Simulation summary

We ran HSE06 hybrid DFT on a Ga1 Y1 Zn2(10$\bar{1}$0) slab (space group No. 194) (7.4 Å film) (remark: doubtful: it includes the strain energy of another functional's geometry) and found that its surface energy per unit area is 1.32 J m-2.
When a Hg2 Se3 Te2 Zn3(010) slab (space group No. 8) (6.3 Å film) is calculated with r2SCAN+D3(BJ)-ATM (remark: doubtful: it includes the strain energy of another functional's geometry), the surface energy per unit area is 0.37 J m-2.
When the (110) surface of Ba5Ga2Bi5 (space group C2/m) (13.4 Å film) is calculated with HSE06 hybrid DFT (remark: doubtful: it includes the strain energy of another functional's geometry), the surface energy per unit area is 0.47 J m-2.
When an I6 Mn1 Rb2(111) slab (space group No. 225) (6.4 Å film) is calculated with r2SCAN meta-GGA, the surface energy per unit area is 0.07 J m-2.
When the (11-20) surface of Mg2CdHgTe4 (space group P3m1) (6.9 Å film) is calculated with PET-OMAD-S (machine-learned potential), the surface energy per unit area is 0.27 J m-2.
We ran MACE-MPA-0+D3(BJ) (machine-learned potential) on the (010) surface of RbLiCd3O4 (space group Cm) (3.7 Å film) and found that its surface energy per unit area is 0.70 J m-2.
When a Ba8 Ca1(001) slab (space group No. 139) (9.4 Å film) is calculated with HSE06 hybrid DFT (remark: doubtful: it includes the strain energy of another functional's geometry), the surface energy per unit area is 0.30 J m-2.
We ran r2SCAN meta-GGA on a Fe2 Ge1 Mn1(110) slab (space group No. 216) (6.0 Å film) (remark: doubtful) and found that its surface energy per unit area is 1.56 J m-2.
We ran HISS on an Au2 Ga2 Sn1(0001) slab (space group No. 194) (12.8 Å film) (remark: doubtful: it includes the strain energy of another functional's geometry) and found that its surface energy per unit area is 0.88 J m-2.
When an As1 Ca1 Zn1(010) slab (space group No. 12) (10.5 Å film) is calculated with PBEsol+U (remark: doubtful: it includes the strain energy of another functional's geometry), the surface energy per unit area is 0.72 J m-2.
When an Au1 Sn1(110) slab (space group No. 62) (9.9 Å film) is calculated with PET-OMat-S (machine-learned potential), the surface energy per unit area is 0.44 J m-2.
We ran DFT-LDA on a Co1 O6 Pt1 Sr2(100) slab (space group No. 87) (10.5 Å film) (remark: doubtful: it includes the strain energy of another functional's geometry) and found that its surface energy per unit area is 1.35 J m-2.
When the (10-10) surface of Y6Ga2Al (space group P-62m) (6.7 Å film) is calculated with BEEF-vdW (remark: doubtful: it includes the strain energy of another functional's geometry), the surface energy per unit area is 1.08 J m-2.
We ran r2SCAN meta-GGA on the (100) surface of PtPd2Ag6 (space group C2/m) (12.7 Å film) and found that its surface energy per unit area is 1.31 J m-2.
We ran DFT (PBEsol) on the (100) surface of Ba2InO3Br (space group P4/nmm) (8.5 Å film) and found that its surface energy per unit area is 0.64 J m-2.
We ran DFT (PBEsol) on an Ag1 In4(100) slab (space group No. 87) (10.3 Å film) and found that its surface energy per unit area is 0.57 J m-2.